Calculated properties

| compound | symmetry | method | remark | E$_f$ [eV/atom] | experiment |
|---|---|---|---|---|---|
| δ-Er2S3 | P21/m | vdW-DF3-opt2 | - | -2.19 | - |
| FeB-type titanium monosilicide | - | vdW-DF-cx | - | -0.81 | formation enthalpy -39.2 kcal/mol (orthorhombic) |
| strontium dihydroxide | Pnma | MACE-MPA-0 (a learned potential that was trained on PBE), at its own relaxed structure and not DFT's | - | -1.80 | formation enthalpy -959.4 kJ/mol, or -1.989 eV/atom (298 K) |
| LaPd2As2 | I4/mmm | HSE06+D3 | - | -1.16 | - |
| NaInSe2 | R-3m | vdW-DF2 | - | -0.81 | - |
| magnesium tetraboride | Pnma | r2SCAN+D4 | - | -0.18 | formation enthalpy -25.1 kcal/mol (298 K, high-temperature equilibrium) |
| cubic yttrium sesquioxide | - | vdW-DF2 | - | -3.97 | formation enthalpy -1906.7 kJ/mol |
| wurtzite cuprous hydride | - | OFR2 | - | 0.10 | formation enthalpy 5.1 kcal/mol (298 K) |
| NaIn(TeO$_3$)$_2$ | Pbca | BLYP | - | -1.30 | - |
| alpha-BIBO | - | revPBE | it relaxed far from the starting structure | -2.02 | - |
| Y$_2$Mo$_4$O$_{15}$ | P2$_1$/c | DFT-PBE | - | -2.46 | - |
| spinel cadmium iron oxide | Fd$\bar{3}$m | PBE0 | - | -1.56 | formation enthalpy -1065 kJ/mol (298 K) |
| chromium monoarsenide | Pnma | PBE+D3 | - | -0.23 | - |
| CrB-type nickel monoboride | - | r2SCANh | - | -0.25 | formation enthalpy -46.4 kJ/mol (orthorhombic, 298 K) |
| A15 Nb$_3$Au | - | HSEsol | - | -0.13 | - |
| rock-salt stannous telluride | - | MACE-MPA-0 (a learned potential that was trained on PBE), at its own relaxed structure and not DFT's | - | -0.31 | formation enthalpy -15.04 kcal/mol |
| Cs$_2$Hg$_3$I$_8$ | Cm | revPBE+D3 | it relaxed far from the starting structure | -0.67 | - |
| tungsten(VI) oxytetrafluoride | P$\bar{1}$ | vdW-DF2 | - | -2.85 | WOF4 (C2/m): formation enthalpy -1394.4 kJ/mol, or -2.4087 eV/atom (298.15 K) |
| tetragonal cerium dicarbide | - | vdW-DF3-opt2 | - | -0.21 | formation enthalpy -97.1 kJ/mol, or -0.335 eV/atom (tetragonal, 298 K) |
| beta-dipotassium chromate | - | vdW-DF-cx | - | -2.12 | formation enthalpy -333.4 kcal/mol, or -2.065 eV/atom (291 K) |
| wolframite indium orthotantalate | P2/c | rVV10 | - | -2.53 | - |
| Na2MoO4 | Fd-3m | rVV10 | - | -2.24 | formation enthalpy -2.1737 eV/atom (298 K) |
| B1 rubidium fluoride | - | BEEF-vdW | - | -2.81 | formation enthalpy -549.3 kJ/mol (298 K) |
| LaVO4 | P21/c | rev-vdW-DF2 | - | -3.19 | - |